Simulation summary

Crystal; Space group; System; Theory; Remark; Result
Cu3ClI2; Imm2; -; PBEsol; -; CBM effective mass 0.16 m0
Cd3Sn3Se4Te2; C2/m; -; PET-OMAD-S (machine-learned potential); -; lowest q = 0 optical phonon frequency ν_opt (minus sign if imaginary) -26.97 cm-1
SNF3; Pnma; at 4 GPa; r²SCAN+D3(BJ); -; CBM effective mass 0.76 m0
K2SI3Br3; Fmm2; +2.4% biaxial strain in the (001) plane, other dimensions held; PBEsol; doubtful; hole effective mass (harmonic mean over directions) 0.763 m0
Sr2NiReO6; Fm-3m; -; r2SCAN; -; "density 7.016 g/cm³; average nearest-neighbor distance 2.103 Å; lattice parameter a 7.876 Å; mean Ni-site bond distance (CN = 6) 2.017 Å"
MnCo4Ni4; I4/mmm; -; PBEsol; -; "lattice parameter a 7.411 Å; unit cell dimension c 3.478 Å; density 9.135 g/cm³; average nearest-neighbor distance 2.413 Å"
Cd5Zn2Se2Te5; R3m; +1.6% uniaxial strain along [0001]; PBEsol; -; "elastic strain energy 1.369 meV/atom; σ (uniaxial, tension positive) 0.981 GPa"
AgCdAlTe3; Cm; -; PET-MAD-S 1.6 (machine-learned potential); -; K0 43 GPa